At the HSE06 level, Rb$_{7}$H$_{5}$Cl (space group Cmcm) shows a computed E$_{g}$ of 0.00 eV.
According to HSE06, ZnPuF$_{6}$ (space group Fm-3m) has a computed E$_{g}$ of 3.95 eV.
At the r²SCAN level, TaB$_{2}$ (space group I4$_{1}$/amd) shows a computed E$_{g}$ of 0.00 eV. Measurements on TaB2 (phase not stated) find a band gap of 0 eV (metallic, no gap).
According to HSE06, BaCuInSe3 (space group Cmcm) has a computed E$_{g}$ of 0.85 eV.